Calculated properties

| Formula | Space group | System | Theory | Remark | Result |
|---|---|---|---|---|---|
| In8P2SnAs5 | P2 | long dopant–dopant distance | DFT-HSE06 | - | theoretical gap between filled and empty levels 0.000 eV |
| PbBiAsO5 | P-1 | - | DFT-r2SCAN | doubtful | hole mass (harmonic mean over directions) 2.345 m_e |
| ThSb | Pm-3m | (110) surface, 10.8 Å slab | DFT-HSE06 | doubtful: it includes the strain energy of another functional's geometry | surface energy 0.77 J/m² |
| PtAgCuAl9 | P4mm | Ga substitutional on Al (site 9 of 9), 1/36 substitution | PET-MAD-S 1.6 (machine-learned potential) | - | substitution energy 0.15 eV |